Simulation summary

Mn₄P₆N₁₂S [I4̄3m] by r²SCAN => highest phonon frequency 1164 cm-1, mean phonon frequency 540 cm-1, Debye temperature of the mean phonon frequency 1036 K, widest phonon gap 48 cm-1, zero point energy 100.5 meV/atom, isochoric specific heat at 298 K 0.572 J/(g K)
Ca₃Ga₄O₉ [Cmm2], p-type carriers by r2SCAN + SOC (remark: The holes are so heavy that they may hop rather than move in bands, which the calculation assumes) => Seebeck coefficient at 300 K (doping 1e+18 per cm³) 656 μV/K, Seebeck coefficient at 300 K (doping 1e+19 per cm³) 457 μV/K, Seebeck coefficient at 300 K (doping 1e+20 per cm³) 259 μV/K, Seebeck coefficient at 300 K (doping 1e+21 per cm³) 60 μV/K
SrTiIrO₆ [P312], T = 600 K by r²SCAN => lattice thermal conductivity (a) 2.3 W/(m K), lattice thermal conductivity (b) 2.3 W/(m K), lattice thermal conductivity (c) 1.3 W/(m K)
K₂ZnSb(SH)S₃ [P1̄] by r²SCAN => electron Frohlich coupling 2.50, electron polaron binding 69 meV, electron polaron mass 1.3 m_e, hole Frohlich coupling 3.81, hole polaron binding 107 meV, hole polaron mass 5.1 m_e
HgAsP [R3m] by r2SCAN+rVV10 => nearest neighbours (As–P) 2.37 Å, nearest neighbours (Hg–Hg) 3.41 Å
Cd₂UO₅ [C2/c], n-type conduction by r2SCAN + SOC (remark: The electrons are so heavy that they may hop rather than move in bands, which the calculation assumes) => Seebeck coefficient at 600 K (doping 1e+18 per cm³) -816 μV/K, Seebeck coefficient at 600 K (doping 1e+19 per cm³) -618 μV/K, Seebeck coefficient at 600 K (doping 1e+20 per cm³) -419 μV/K, Seebeck coefficient at 600 K (doping 1e+21 per cm³) -216 μV/K
CaGe(BO3)2 [R-3] by r²SCAN => percent change of axes for 1 percent of volume (a) 0.19, percent change of axes for 1 percent of volume (c) 0.62
Ag2MgP2S6 [C2/c] by r2SCAN+rVV10 => rms displacement at 298 K (Ag, a) 0.124 Å, rms displacement at 298 K (Ag, b) 0.125 Å, rms displacement at 298 K (Ag, c) 0.294 Å, rms displacement at 298 K (Mg, a) 0.113 Å, rms displacement at 298 K (Mg, b) 0.108 Å, rms displacement at 298 K (Mg, c) 0.130 Å